Simulation summary

1. Sr5Ca3Si4 in Pm: r²SCAN volume per atom 31.1 Å³/atom
2. YNiGaGe2 in Cmmm: r²SCAN colour parameter L* 76, a* (CIELAB colour) -1, yellowness (b*) 1, C* value in CIELAB color space 1
3. Mn2FeWO6 in P1: r²SCAN+U shifted to the HSE06 gap n(589 nm) at 27° from c 2.44, 589 nm refractive index along an indicatrix axis inclined at 25° to a 2.57, n(589 nm, E nearly ⊥ ac) 2.65
4. RuI2Br in Ama2: HSE calculated E_g 0.54 eV